First-principles data

Compound, Case, Method, Remark, Result
isolated neutral Ca–Zn atom pair, "lowest electronic state found, relative to the separate atoms", scalar-relativistic MP2, not checked against measurements, interaction energy (1.2 Å apart) 39.33 eV; interaction energy (1.8 Å apart) 6.466 eV; interaction energy (2 Å apart) 3.945 eV; interaction energy (2.2 Å apart) 2.467 eV; interaction energy (2.4 Å apart) 1.383 eV; interaction energy (2.6 Å apart) 0.735 eV
Rh⁺ production in the gas phase through e⁻ + RhS → Rh⁺ + S + 2e⁻, -, PBE0-D3(BJ)//ωB97X-D3(BJ), not checked against measurements; an atom's spin-orbit lowering may be too small, thermochemical threshold energy at 0 K 11.08 eV
Ru at the Σ3(111)[1-10] coherent twin boundary in fcc Cu, "substituting for Cu, 1.51 solute atoms per nm²", LAK + Landauer transport, the same calculation in r2SCAN missed its lab check on pure metals' clean boundaries; the solute hardly binds there; the solute's site lies off the boundary plane; may not be converged, specific resistance added to the clean boundary's 0.194 fΩ m²; specific resistance 0.220 fΩ m²; mean electron reflection probability 19.7 %; Landauer conductance per area 0.8952 ×10¹⁵ S/m²
α-cristobalite SiO2(101) surface with 4.9 NH2 groups per nm², "reaction N-H* + HfCl4 → N-HfCl3* + HCl, 1.63 nm² cell, gas at 10 Pa", transition-state theory on optB88-vdW//r²SCAN+rVV10, "r2SCAN+rVV10 missed its lab check on sticking probabilities; the slab has a lower form; the surface is metastable, as it has a lower form", "log10 of the net rate per site in s⁻¹, ignoring competing reactions (150 °C) -1.2; log10 of the net rate per site in s⁻¹, ignoring competing reactions (250 °C) 1.2; log10 of the net rate per site in s⁻¹, ignoring competing reactions (350 °C) 2.0; log10 of the net rate per site in s⁻¹, ignoring competing reactions (450 °C) 1.5"
ferroelectric t-KNbO3(001) (P4mm) between (001)-oriented vanadium plates with no voltage across them, "17 cation planes thick, ending in NbO2, bcc V strained to fit the film, abrupt single-domain model", r²SCAN+rVV10, "not checked against measurements; the electrode is strained by up to 5.8%; carriers spilled into the film in r2SCAN+rVV10, so barriers and fields reflect a pinned band edge, not the interface", out-of-plane zero-field polarization of the structure in the film's middle 28.6 μC/cm²
gas-phase dissociative ionization e⁻ + SiH3CH2SiH2Me → SiH3CH2SiH2⁺ (rearranged) + CH3 + 2 e⁻, "parent molecule: 1,3-disilabutane", ωB97M-V//ωB97X-D3(BJ), not checked against measurements, thermochemical threshold energy at 0 K 10.37 eV
BaTiO3 perovskite, "(111) film clamped to the lattice of SrRuO3, space group R3m, pseudocubic axes a ≤ b ≤ c, single domain at 0 K and fixed strain", r²SCAN+rVV10 with PBEsol's Born charges and ε∞, "this method missed its lab check; functionals disagree over twofold along one direction; the cell is polar, so this may be a frozen ferroelectric's response", lowest principal static permittivity 49.6; middle principal static permittivity 74.5; highest principal static permittivity 74.6
amorphous Si3N4 surface with 4.3 NH2 nm⁻² and 4.3 NH nm⁻², "reaction [C4H7O2]* + MoCl5 → Cl* + [C4H7O2]MoCl4 at a full inhibitor layer of butanoic acid (bound by nPrCOOH + NH2* → C4H7O2* + NH3; 4.3 per nm²), less one molecule per cell,, 1.16 nm² cell", rev-vdW-DF2//r²SCAN+rVV10, not checked against measurements; its edge-sharing tetrahedra may be unusually reactive; one patch of a glass that a learned potential made; the slab has a lower form, reaction energy (from the separated reactants to the adsorbed products) -0.71 eV
"aniline adsorbed on Si(110), with one H on each top Si atom", "coverage 0.80 per nm², intact", r²SCAN+rVV10, -, net Bader charge on the adsorbate 0.02 e; vacuum level shift on adsorption 0.15 eV
L21 Ni2NbGa, r2SCAN structure, r²SCAN + spin-orbit coupling + Boltzmann transport with a constant mean free path, not checked against measurements; the lattice has imaginary phonons at 295 K in one or more functionals, "transverse orbital magnetoresistance Δρ/ρ (averaged over three axes, with field times mean free path at 100 T nm) 0.56 %; transverse orbital magnetoresistance Δρ/ρ (averaged over three axes, with field times mean free path at 1000 T nm) 34 %; longitudinal orbital magnetoresistance Δρ/ρ (averaged over three axes, with field times mean free path at 100 T nm) 0.18 %; longitudinal orbital magnetoresistance Δρ/ρ (averaged over three axes, with field times mean free path at 1000 T nm) 4.0 %"
Y/Nb co-doped tetragonal ZrO2 (P42/nmc) with 6.25% Y and 6.25% Nb on the cation sites, "clamped to the polar phase's (001) plane at 0% biaxial strain, in its own lowest orientation, one quasi-random Zr28Y2Nb2O64 cell", r²SCAN+rVV10, this method missed its lab check, "mean static permittivity (at fixed strain) 48.6; static permittivity normal to the film (at fixed strain, with its fourfold axis in the film's plane) 67.4; lowest principal static permittivity (at fixed strain) 19.1; middle principal static permittivity (at fixed strain) 58.7; highest principal static permittivity (at fixed strain) 68.0"
amorphous 2:3:1 indium-gallium-zinc oxide, "Ga atom (neighbours O at 1.89, 1.89, 1.93, 2.00 and 2.11 Å; nearest metal Ga at 2.99 Å; 2.66 Å from the defect) at interstitial H (charge 0; as H on metal; nearest metals Zn at 1.8 Å, Ga at 2.6 Å, Ga at 2.7 Å, Ga at 2.9 Å and Zn at 3.1 Å)", LAK on r²SCAN geometries, a learned potential made the glass; this form is never the stable one in HSE06, net s spin on the atom (in its PAW sphere) -0.002 electrons; net p spin on the atom (in its PAW sphere) -0.002 electrons; net d spin on the atom (in its PAW sphere) 0.000 electrons